DFT results

At the r²SCAN+rVV10 level, a shorted TiN/PbZr0.5Ti0.5O3/TiN ferroelectric capacitor (tetragonal P4mm film, all layers (001)-oriented) (16 cation planes thick, ending in (Zr,Ti)O2 below and PbO above, ordered alloy, rock-salt TiN strained to fit the film, abrupt single-domain model, polarized toward the top interface) (remark: not checked against measurements; the electrode is strained by up to 5.5%) shows a P⊥(mid-film)/P⊥(bulk) of 101 %.